Simulation summary

According to PBEsol, a neutral nickel-site vacancy (next to 4 Co and 8 Ni) in FeCoNi6 (space group P4/mmm) (pure-element reservoirs, 32-atom supercell) has a formation energy of 1.85 eV. According to PBEsol, a neutral selenium-site vacancy (next to 3 Mg and 1 Zn) in ordered Mg0.5Zn0.5Se (space group P3m1) (pure-element reservoirs, 36-atom supercell) (remark: doubtful: it includes the strain energy of another functional's geometry) has a formation energy of 3.77 eV. At the r2SCAN level, a neutral sulfur self-interstitial in ordered PbS0.6Se0.4 (space group C2/m) (pure-element reservoirs, 30-atom supercell) shows a formation energy of 1.28 eV. At the PBE level, a neutral aluminum-on-copper antisite defect in copper dialuminide (space group Cmmm) (36-atom supercell, Cu-rich conditions) (remark: doubtful: it includes the strain energy of another functional's geometry) shows a formation energy of 0.38 eV. According to PET-OMat-S (machine-learned potential), a neutral zinc-site vacancy in ordered Mg0.8Zn0.2O (space group R-3m) (pure-element reservoirs, 40-atom supercell) has a formation energy of 4.74 eV. At the SCAN level, a neutral tungsten-on-molybdenum antisite defect (site 2 of 3) in ordered W0.25Mo0.75S2 (space group Pmm2) (pure-element reservoirs, 24-atom supercell) (remark: doubtful: it includes the strain energy of another functional's geometry) shows a formation energy of 0.30 eV. At the PBE level, a neutral interstitial oxygen atom in ZrSnTe4 (space group P3m1) (pure-element reservoirs, 24-atom supercell) (remark: doubtful: it includes the strain energy of another functional's geometry) shows a formation energy of -2.30 eV. According to WC, a neutral antimony-site vacancy (next to 4 Ga) in InGa2Sb3 (space group I-4m2) (pure-element reservoirs, 30-atom supercell) (remark: doubtful: it includes the strain energy of another functional's geometry) has a formation energy of 2.78 eV. According to PBE+D3(BJ), a neutral interstitial fluorine atom in NbMoS4 (space group Pmma) (pure-element reservoirs, 24-atom supercell) has a formation energy of 0.12 eV. At the LDA level, a neutral Ga interstitial in InGa3TeSe3 (space group P3m1) (under -2.4% of biaxial strain in the (0001) plane (on the ordered crystal's own axes), 32-atom cell, from the pure elements) (remark: doubtful: it includes the strain energy of another functional's geometry) shows a formation energy of 1.05 eV. At the vdW-DF level, a neutral scandium-site vacancy (site 2 of 2) in ordered Sc0.75In0.25N (space group P4/mmm) (pure-element reservoirs, 32-atom supercell) (remark: doubtful: it includes the strain energy of another functional's geometry) shows a formation energy of 9.00 eV. At the vdW-DF level, a neutral lanthanum-site vacancy in rock-salt lanthanum arsenide (32-atom supercell, La-rich conditions) (remark: doubtful: it includes the strain energy of another functional's geometry) shows a formation energy of 6.30 eV.